{"compound": "C4H12CuN2O4", "space_group": "P21/c", "system": "at a pressure of 1 GPa", "method": "PBEsol+DMFT", "largest lasting magnetic moment of any d shell in the paramagnetic regime [μ_B]": 0.803, "largest instantaneous d-shell magnetic moment [μ_B]": 0.909}
{"compound": "intermetallic Cr2Mn3Al", "space_group": "P4/mmm", "system": "-0.75% (100) biaxial strain", "method": "TM", "volume per atom [Å^3/atom]": 11}
{"compound": "V2Pd3Pt3", "space_group": "Pmmm", "method": "AM05", "magnetic moment per atom [μB/atom]": 0.1}
{"compound": "MgHgZn2TeSe3", "space_group": "Cc", "method": "r2SCAN", "electron effective mass [m₀]": 0.11}
{"compound": "Pb5Bi2O2", "space_group": "P4/mmm", "method": "MS-B86bl", "enthalpy of formation [eV atom⁻¹]": -0.3}
{"compound": "SrAuO2 (strontium gold oxide)", "space_group": "C2/m", "system": "-1.5% axial strain in the [010] direction", "method": "r²SCAN0", "calculated VBM–CBM gap [eV]": 3.9}
{"compound": "intermetallic V7Mo", "space_group": "P4/mmm", "system": "at the lattice parameters of Nb7Mo", "method": "r²SCAN+SOC", "density of states N(E) averaged over approximately E_F ± 0.2 eV [states/eV per atom]": 2.105}
{"compound": "intermetallic Ti5Pt", "space_group": "Cmmm", "system": "+1% axial strain in the [010] direction", "method": "PET-MAD-S 1.6 (machine-learned potential)", "volume per atom [Å^3/atom]": 17}
{"compound": "Ag2ClI", "space_group": "P3m1", "system": "+1.5% axial strain in the [11-20] direction", "method": "LDA", "E_strain [meV/atom]": 0.265, "longitudinal stress in uniaxial tension (+) or compression (−) [GPa]": 0.231}
{"compound": "Li3NpS4 (lithium neptunium sulfide)", "space_group": "Fmmm", "method": "PBEsol", "volume per atom [Å^3/atom]": 18}
{"compound": "intermetallic Sc2W", "space_group": "I4/mmm", "method": "PBEsol", "remark": "without LO-TO splitting", "ω_max(Γ) [cm-1]": 232}
{"compound": "AuGaSTe", "space_group": "Cc", "method": "AM05", "electron effective mass [m₀]": 0.28}
{"compound": "InGaB4As6", "space_group": "Cm", "system": "-2% uniaxial strain along [001]", "method": "PBE0", "calculated VBM–CBM gap [eV]": 1.5}
{"compound": "intermetallic RaCr2Bi2", "space_group": "I4/mmm", "system": "at a pressure of 0.5 GPa", "method": "HSE06", "magnetic moment per atom [μB/atom]": 0.0}
{"compound": "ScInPo2", "space_group": "P-3m1", "method": "PBEsol", "density of states N(E) averaged over approximately E_F ± 0.2 eV [states/eV per atom]": 0.191, "average v_F [10⁵ m/s]": 5.115, "modulus of rigidity (Hill average) [GPa]": 18.09, "E_Hill [GPa]": 46.46, "elastic stiffness constant C11 [GPa]": 52.44, "elastic stiffness constant C12 [GPa]": 22.51}
{"compound": "Sc5Co4Pb", "space_group": "P4/mmm", "method": "LDA", "density of states N(E) averaged over approximately E_F ± 0.2 eV [states/eV per atom]": 0.575, "maximum spin magnetic moment on a single atom [μ_B]": 0.000}
{"compound": "intermetallic Ta4Pt5Pd", "space_group": "P4/mmm", "system": "+3% axial strain in the [100] direction", "method": "HSE06", "density of states N(E) averaged over approximately E_F ± 0.2 eV [states/eV per atom]": 0.545, "longitudinal stress in uniaxial tension (+) or compression (−) [GPa]": 9.495}
{"compound": "intermetallic Ta2IrAl5", "space_group": "C2/m", "method": "HSE06", "bulk modulus B_0 [GPa]": 163}
{"compound": "intermetallic Mn5Al6", "space_group": "Immm", "method": "MACE-MPA-0 (machine-learned potential)", "enthalpy of formation [eV atom⁻¹]": -0.2}
{"compound": "LaCu3Sb2", "space_group": "P-3m1", "method": "LDA", "remark": "doubtful: it includes the strain energy of another functional's geometry", "enthalpy of formation [eV atom⁻¹]": -0.4}
{"compound": "P9Se4S2", "space_group": "P-1", "system": "on the lattice of As9Se4S2", "method": "BEEF-vdW", "density of states N(E) averaged over approximately E_F ± 0.4 eV [states/eV per atom]": 0.382}
{"compound": "BiTaO4", "space_group": "Cmc21", "method": "r2SCAN", "remark": "doubtful", "electron effective mass [m₀]": 1.02}
{"compound": "CaTiCl5 (calcium titanium chloride)", "space_group": "C2/c", "method": "SevenNet-0 (machine-learned potential)", "enthalpy of formation [eV atom⁻¹]": -2.0}
{"compound": "C7H3F2As", "space_group": "P21/m", "system": "at a pressure of 4 GPa", "method": "HSE06+D3", "longest As bond length in the first coordination shell [angstrom]": 1.651, "volume strain ε_V [%]": -21.98}
{"compound": "titanium phosphide", "space_group": "I41md", "method": "HSE06", "magnetic moment per atom [μB/atom]": 0.4}
{"compound": "CsNaI2O6", "space_group": "Pm", "method": "PBEsol", "enthalpy of formation [eV atom⁻¹]": -1.0}
{"compound": "intermetallic MnCo3Pd", "space_group": "Imm2", "method": "MACE-MPA-0 (machine-learned potential)", "minimum optical phonon frequency ω_min at the Γ point (imaginary modes negative) [cm-1]": 94.93}
{"compound": "BaLa2MgS5 (barium lanthanum magnesium sulfide)", "space_group": "I4/mcm", "system": "+1% axial strain in the [110] direction", "method": "r2SCAN", "electron effective mass [m₀]": 0.54}
{"compound": "HgN4H8Cl2", "space_group": "C2/m", "method": "HSE06", "volume per atom [Å^3/atom]": 11}
{"compound": "TiRuSi", "space_group": "Pnma", "system": "+1% uniaxial strain along [010]", "method": "HSE06", "E_strain [meV/atom]": 0.901, "longitudinal stress in uniaxial tension (+) or compression (−) [GPa]": 2.074}
{"compound": "InGaTe3", "space_group": "P61", "method": "r2SCAN", "volume per atom [Å^3/atom]": 35}
{"compound": "ScTi3P2 (scandium titanium phosphide)", "space_group": "I4mm", "method": "r2SCAN", "density of states N(E) averaged over approximately E_F ± 0.2 eV [states/eV per atom]": 0.745, "modulus of rigidity (Hill average) [GPa]": 84.04, "E_Hill [GPa]": 209.4, "elastic stiffness constant C11 [GPa]": 207.7, "elastic stiffness constant C12 [GPa]": 109.1, "elastic stiffness constant C13 [GPa]": 78.74}